Simulation summary

DFT (PBEsol) predicts that tetragonal CdHgS₂ (P4/mmm, No. 123) has an average DOS within approximately ±0.2 eV of the Fermi level of 0.265 states/eV per atom and an average vF of 5.367 10⁵ m/s.